Simulation summary

## defect complex of an oxygen vacancy and an added nitrogen atom near the a-SiO2/a-InGaZnO4 heterointerface (model 2), 1.3 Å into the amorphous InGaZnO4 from interface 2
HSE06 hybrid DFT results
remark: one site in one model; a lower structure may be missing; includes a wider rearrangement of the stack; not checked against measurements
dissociation energy for release of a free N atom, defect charge q = +2 in both initial and final states: 2.61 eV
energy released on binding a free N atom, with the Fermi level at mid-gap of amorphous InGaZnO4: 2.88 eV
binding energy Eb referenced to an isolated N atom, positive for a bound state, for the Fermi level at the conduction band minimum of amorphous InGaZnO4: 4.13 eV

## V_O–N complex near the a-Al2O3/a-InGaZnO4 interface, 0.7 Å into the amorphous InGaZnO4 from interface 2
HISS results
remark: one site in one model; a lower structure may be missing; not checked against measurements
energy released on binding a free N atom, with the Fermi level at mid-gap of amorphous InGaZnO4: 1.95 eV
binding energy Eb referenced to an isolated N atom, positive for a bound state, for the Fermi level at the conduction band minimum of amorphous InGaZnO4: 5.35 eV

## V_O–N complex near the a-Al2O3/a-InGa3Zn2O8 interface, 0.4 Å into the amorphous Al2O3 from interface 2
r2SCAN meta-GGA results
remark: one site in one model; includes a wider rearrangement of the stack; not checked against measurements
dissociation energy for release of a free N atom, defect charge q = +1 in both initial and final states: 5.64 eV